Y2TaRuSi2 (space group P-4m2) by r²SCAN -> Y 4d PDOS per atom integrated over occupied states 2.1, occupied Y 4d band centre relative to E_F -2.06 eV, Ta 5d PDOS per atom integrated over occupied states 3.9, occupied Ta 5d band centre relative to E_F -2.73 eV, Ru 4d PDOS per atom integrated over occupied states 7.3, occupied Ru 4d band centre relative to E_F -2.68 eV
KCrAs2OSe6 (space group C2) by r2SCAN+rVV10 -> mean net atomic charge of K from Bader analysis 0.86 e, mean net atomic charge of Cr from Bader analysis 1.27 e, mean net atomic charge of As from Bader analysis 1.05 e, mean net atomic charge of O from Bader analysis -1.17 e, mean net atomic charge of Se from Bader analysis -0.51 e